First-principles data

rhombohedral Ti2Fe3Sb2 (titanium iron antimonide) (R3m) by DFT (r2SCAN) -> rigidity modulus 87.0 GPa, Young's modulus 195 GPa, Poisson ratio (ν) 0.12, calculated density 7.89 g/cm³, bulk modulus (K) 85.5 GPa, universal anisotropy factor AU 0.00
EuHfS3 (Pnma) by DFT (r2SCAN) -> rigidity modulus 42.9 GPa, Young's modulus 109 GPa, Poisson ratio (ν) 0.27, calculated density 6.28 g/cm³, bulk modulus (K) 76.3 GPa, universal anisotropy factor AU 0.43
tetragonal SrPtGa6 intermetallic (P4/mmm) by DFT (r2SCAN) -> rigidity modulus 32.9 GPa, Young's modulus 86.6 GPa, Poisson ratio (ν) 0.32, calculated density 7.50 g/cm³, bulk modulus (K) 77.9 GPa, universal anisotropy factor AU 0.13
orthorhombic ZrTaCo intermetallic (Fmmm) by DFT (r2SCAN) -> rigidity modulus 50.3 GPa, Young's modulus 138 GPa, Poisson ratio (ν) 0.37, calculated density 11.1 g/cm³, bulk modulus (K) 177 GPa, universal anisotropy factor AU 0.76